Task: estimate the r2SCAN result for Bi2TiNbO7 (space group C2).
Answer: calculated density 7.48 g/cm3, decomposition energy (negative if stable) 121 meV per atom, energy of cohesion 5.48 eV/atom and DOS(E_F) 0.13 per eV per atom

Q: What does r²SCAN+D4 give for intermetallic ZrNbBi2 (space group No. 99)?
A: The cell volume per atom is 26 Å³ per atom.